Computed values

Ba<sub>4</sub>FeMnO<sub>12</sub>Ta<sub>2</sub> [P4<sub>2</sub>/mmc] / r2SCAN meta-GGA / energy change from FM to the most stable non-FM ordering: -52 meV per magnetic atom
CuNi<sub>2</sub>Pd<sub>2</sub> [I4/mmm] / r2SCAN meta-GGA / energy change from FM to the most stable non-FM ordering: 5 meV per magnetic atom
CoCuO<sub>2</sub> [C2/m] / r2SCAN+U / energy change from FM to the most stable non-FM ordering: -87 meV per magnetic atom
NiO<sub>5</sub>V<sub>2</sub> [P-1] / r2SCAN+U / energy change from FM to the most stable non-FM ordering: -6 meV per magnetic atom
C<sub>2</sub>Hf<sub>3</sub>V<sub>2</sub> [I4/mmm] / r2SCAN meta-GGA / energy change from FM to the most stable non-FM ordering: -270 meV per magnetic atom
O<sub>2</sub>V [Pmn2<sub>1</sub>] / r2SCAN+U / energy change from FM to the most stable non-FM ordering: 4 meV per magnetic atom
SrInRuO5 [P212121] / r2SCAN meta-GGA / energy change from FM to the most stable non-FM ordering: -40 meV per magnetic atom
Ge<sub>5</sub>Mn<sub>6</sub>SiTa<sub>3</sub>Ti<sub>3</sub> [P-62m] / r2SCAN meta-GGA (remark: the magnetic order is undecided) / energy change from FM to the most stable non-FM ordering: 0.0 meV per magnetic atom
Mn<sub>2</sub>O<sub>5</sub>V [C2/c] / r2SCAN+U / energy change from FM to the most stable non-FM ordering: -12.5 meV per magnetic atom
CrFeNi<sub>2</sub>O<sub>5</sub> [C2/m] / r2SCAN+U / energy change from FM to the most stable non-FM ordering: -110 meV per magnetic atom
Cr<sub>2</sub>FeP<sub>3</sub> [P2<sub>1</sub>/c] / r2SCAN meta-GGA / energy change from FM to the most stable non-FM ordering: 10 meV per magnetic atom
C<sub>11</sub>Co<sub>2</sub>NiTi<sub>9</sub>V<sub>2</sub> [P4/mmm] / r2SCAN meta-GGA (remark: the magnetic order is undecided) / energy change from FM to the most stable non-FM ordering: 0.0 meV per magnetic atom